GaCu₂ScO₄ (P3̄m1), using the ScCu₂InO₄ cell parameters
functional: DFT (LDA)
mean nearest-neighbour (NN) spacing: 1.900 angstrom
mean Ga-site bond distance (CN = 6): 2.083 angstrom

NiRhFe₂ (P4/mmm)
functional: DFT-PBE
remark: doubtful
magnetic moment: 1.88 Bohr magnetons per atom